DFT results

## elementary step Ti(CH3CH(CH3)OH)(NH)* → Ti(NH)* + CH3CH(CH3)OH* over N–Ti-terminated TiN(100)
RPBE//rev-vdW-DF2 results
activation energy from the adsorbed reactant: 0.76 eV

## non-crystalline In–Ga–Zn oxide with [In]:[Ga]:[Zn] = 3:2:1, In atom (bonded to 5 O and 1 H; to 5 O without the defect; 2.00 Å from the defect) at interstitial H (charge -1; as H on metal; nearest metals In at 1.9 Å, In at 2.0 Å, Ga at 2.8 Å, Ga at 3.0 Å and In at 3.5 Å)
DFT (r2SCAN) results
remark: such values missed their lab check, which had only other elements; a learned potential made the glass; the structure isn't a minimum in HSE06; usually not the lowest form at this charge
¹¹⁵In nuclear quadrupole coupling constant (C_Q): -151 MHz
EFG asymmetry parameter η: 0.13

## single Mo-for-Sc substitution 0.2 Å under the mixed Al–Sc termination of Al3Sc(111)
rev-vdW-DF2 results
remark: this method missed its lab check on pure metals
reaction energy ΔE for host + Mo(s) → Mo-substituted host + Sc(s): 0.71 eV
E_seg (vs. equivalent site 4.9 Å deep, negative when this site is preferred): -0.76 eV

## amorphous phase of Al3O3N, one H2O molecule, at one cell's lowest site, centred 1.6 Å from the nearest atom of the undisturbed glass, closest contact H to O 1.52 Å
r²SCAN on r²SCAN+rVV10 geometries results
remark: not checked against measurements; a learned potential made the glass; bonds of the glass change; for the intact gas, which may also react with the glass
insertion energy (from the gas phase, negative when bound): 0.57 eV

## amorphous-phase GaF3, reaction Ga(acac)* + F* + Sn(acac)2(g) → Ga(acac)2* + SnF(acac)(g) at a top Ga atom (originally bonded to 5 F), 1.39 nm² cell
ωB97M-V//r²SCAN+rVV10 results
remark: not checked against measurements; a state may be metastable; one site of one small amorphous model
reaction energy of ligand uptake: -0.52 eV

## polar orthorhombic (Pca21) ZrO2 with Ti on 6.25% of the cation sites, (111) film at -1% biaxial strain, one quasi-random Zr30Ti2O64 cell, lowest unconstrained path found for polarization reversal in 32 formula units
DFT-PBEsol results
remark: not checked against measurements
switching barrier Eb: 28.2 meV per formula unit

## dangling bond on an As atom back-bonded to one As, one Ga and one In, near the interface between Al2O3 and In0.5Ga0.5As(001) terminated by As, 1.3 Å into the In0.5Ga0.5As from interface 1, the upper As-terminated (001) face of In0.5Ga0.5As against Al2O3, total charge 0, reaction: As-H + H2O → As-OH + H2
RPBE results
remark: one path at one site in one model; an end point may not be fully relaxed; more than one step, with one saddle converged; not checked against measurements
ETS − EIS: 1.38 eV

## amorphous Si3N4 with surface densities of 4.3 NH2 and 4.3 NH per nm², reaction [C4H10O3Si]H* + Ru(EtCp)2 → [C4H10O3Si]Ru(EtCp)* + EtCpH (Ru(EtCp)2 = bis(ethylcyclopentadienyl)ruthenium) at a full inhibitor layer of butyltrihydroxysilane (bound by Si(nBu)(OH)3 + NH2* → SiC4H11O3* + NH3; 3.4 per nm²), less one molecule per cell,, 1.16 nm² cell, gas at 10 Pa
transition-state theory on rev-vdW-DF2//r²SCAN+rVV10 results
remark: not checked against measurements; its edge-sharing tetrahedra may be unusually reactive; one patch of a glass that a learned potential made; the product can fall back, so it assumes a further step that takes 1 s; the reference layer relaxed to a lower form; the slab has a lower form; with estimated vibrations
log10 of the net turnover frequency in s⁻¹ at 150 °C, neglecting competing reactions: -16.2
log10 of the net turnover frequency in s⁻¹ at 250 °C, neglecting competing reactions: -13.9
log10 of the net turnover frequency in s⁻¹ at 350 °C, neglecting competing reactions: -11.1

## *CoCl2 + *Si → *CoCl + *SiCl on Co(0001)
harmonic transition-state theory on rev-vdW-DF2 results
remark: this method missed its lab check on barriers; the saddle is only one stage's, and another may be higher; DFT didn't follow the whole path
base-10 logarithm of the per-site forward rate constant in s⁻¹ at 200 °C and unit coverages: 9.1
base-10 logarithm of the per-site forward rate constant in s⁻¹ at 300 °C and unit coverages: 9.8
base-10 logarithm of the per-site forward rate constant in s⁻¹ at 400 °C and unit coverages: 10.3
lg(k_rev/s⁻¹) at 300 °C, site-normalised, unit coverages: 10.5

## amorphous Si4O5N2, one NH3 molecule, at one cell's lowest site, centred 2.43 Å from the nearest atom of the undisturbed glass, closest contact N to Si 1.84 Å, at rest
r²SCAN+rVV10 results
remark: a learned potential made the glass; bonds of the glass change
harmonic wavenumber ν̃ of the 7th highest guest mode in a rigid glass matrix: 870 cm-1
harmonic wavenumber ν̃ of the 8th highest guest mode in a rigid glass matrix: 810 cm-1
harmonic wavenumber ν̃ of the 9th highest guest mode in a rigid glass matrix: 570 cm-1
harmonic wavenumber ν̃ of the 10th highest guest mode in a rigid glass matrix: 250 cm-1
harmonic wavenumber ν̃ of the 11th highest guest mode in a rigid glass matrix: 230 cm-1
harmonic wavenumber ν̃ of the 12th highest guest mode in a rigid glass matrix: 170 cm-1

## (10-14) NiCl2, ligand transfer Cl* + HI → I* + HCl, which hands I to a top Ni atom (originally bonded to 5 Cl), 1.44 nm² cell
r²SCAN+rVV10 results
remark: the saddle may be that of another motion
Bader charge of the reacting Ni atom at the transition state: 1.11 e
Bader charge of the reacting Cl atom at the transition state: -0.45 e
Bader charge of the reacting H atom at the transition state: 0.30 e
Bader charge of the reacting I atom at the transition state: -0.32 e

## a-SiC:H with 42 at.% H (modeled as Si40C44H60), reaction Si-Si + HF → Si-F + H-Si of one molecule with one Si-Si bond, at one 2.49 Å bond picked for a low product, with the attacked Si bonded to 1 H, 2 C and 1 Si, and the leaving Si to 3 C and 1 Si at angles of 98°, 107° and 135° to the bond
r²SCAN on r²SCAN+rVV10 geometries results
remark: not checked against measurements; the glass is a bond-switching model
E(pre-reaction complex) − E(empty glass) − E(free molecule): -0.21 eV

## breaking of the silicon–germanium bond of SiH2(GeH3)-GeH3, a cluster mimicking SiGe, by the F⁻ anion with the NH4⁺ cation in water, 3 further explicit waters, etchant at 1 mol/L, its parts already together, direct path with no adduct
r²SCAN-D4/SMD//B3LYP-D4 results
remark: this method missed its lab check; no saddle was found, so a constrained structure stands in for it
Gibbs energy at 25 °C of transition state 1 (Si–F formation with Si–Ge scission) with respect to the infinitely separated reactants: 102.7 kJ/mol
relative free energy of TS2 at 25 °C (Si-O bond formation, separated reactants taken as zero): 84.0 kJ/mol

## non-crystalline In–Ga–Zn oxide with [In]:[Ga]:[Zn] = 3:1:1, O atom (bonded to 2 In and 1 Zn; 3.27 Å from the defect) at an O vacancy holding one H (charge +1; as H on metal; the missing O was bonded to 2 In and 1 Zn; nearest metals In at 1.9 Å, In at 2.2 Å, Zn at 3.0 Å, Ga at 3.2 Å and In at 3.7 Å)
LAK on r²SCAN geometries results
remark: such values missed their lab check; a learned potential made the glass; includes a lasting rearrangement of the glass
¹⁷O quadrupolar coupling constant C_Q: 4.71 MHz

## indium gallium zinc oxide [P2/m], N-on-O substitution (NO), with its cations ordered, on the O site with 3 In + 1 Zn neighbours at a mean 2.12 Å, net spin 0 μB at charge +5 and 1 μB at charge +4
DFT (r2SCAN) results
remark: it has rearranged away from the named sites; a lower electronic state was found; an unsure charge correction; one charge would lose its carrier to a band; such values missed their lab check
reorganisation energy λ for q = +5, starting at the q = +4 equilibrium geometry: 0.90 eV
Huang–Rhys S of the final charge state +5 after a vertical transition at the geometry of charge state +4: 27
accepting-mode phonon energy ħΩ for charge state +5, along the +5/+4 configuration coordinate: 27 meV
reorganisation energy λ for q = +4, starting at the q = +5 equilibrium geometry: 1.38 eV
Huang–Rhys S of the final charge state +4 after a vertical transition at the geometry of charge state +5: 41
accepting-mode phonon energy ħΩ for charge state +4, along the +5/+4 configuration coordinate: 30 meV

## rutile-phase TiO2, (100) film at +1% biaxial strain, space group C2/m, the ideal rutile cell's axes
r²SCAN+rVV10 results
remark: not checked against measurements; functionals disagree on whether it's polar; its symmetry isn't settled; undoped rutile TiO2 comes out much too soft
P_ionic from formal oxidation states: 0.0 μC/cm2